Computed values

| Formula | Space group | Theory | Enthalpy of formation [eV per atom] | expt. |
|---|---|---|---|---|
| CsRbSn2I4Br2 | P21 | r2SCAN+rVV10 | -1.13 | - |
| Y3Ir3Al | Cmcm | r2SCAN meta-GGA | -0.96 | - |
| LaNi7Pt24 intermetallic | Pm-3m | r2SCAN meta-GGA | -0.14 | - |
| NbCu2Hg2 intermetallic | I4/mmm | r2SCAN meta-GGA | 0.16 | - |
| NaCu9 intermetallic | P4/nmm | r2SCAN meta-GGA | 0.07 | - |
| CaFeO4 | I41/a | r2SCAN+U | -1.62 | - |
| Ti2SiO5 | I41/amd | r2SCAN+U | -3.16 | - |
| Li2BaGe2N4 | P4/m | r2SCANh | -0.48 | - |
| Na3Li3Sb2 | P3m1 | r2SCAN+rVV10 | -0.64 | - |
| tantalum nickel silicide (Ta49Ni11Si12) | P422 | r2SCAN meta-GGA | -0.45 | - |
| silver beryllium gallium oxide (AgBeGaO3) | R3m | r2SCAN meta-GGA | -1.89 | - |
| ScGa2As2Te2 | P-3m1 | r2SCAN+rVV10 | -0.56 | - |
| platinum germanide (Pt3Ge2) | Pnma | r2SCAN meta-GGA | -0.44 | - |
| Cs11La13N2Se3S20 | P1 | r2SCAN meta-GGA | -2.10 | - |
| CuAl2VN4 | I-4 | r2SCAN meta-GGA | -1.03 | - |
| tetragonal BaO2 | - | r2SCAN+rVV10 | -2.17 | formation enthalpy = -629.7 kJ/mol (298 K) |
| calcium manganese zinc arsenide (Ca7Mn16ZnAs16) | P3m1 | r2SCAN meta-GGA | -0.82 | - |
| TiB3O6 | P63cm | r2SCAN meta-GGA | -2.68 | - |
| nickel rhodium oxide (Ni17Rh2O20) | P1 | r2SCAN+U | -1.16 | - |
| Li3Ga5N6 | Cm | HSE06 hybrid DFT | -0.50 | - |
| sodium lanthanum niobium oxide (Na2LaNbO5) | P4/nmm | r2SCAN meta-GGA | -2.85 | - |
| MgAl2Sb4I8 | P-3m1 | r2SCAN+rVV10 | -0.59 | - |
| barium zirconium selenide (Ba4ZrSe6) | R-3c | r2SCAN meta-GGA | -2.20 | - |
| NiMo2O7 | P2/c | r2SCAN+U+rVV10 | -1.74 | - |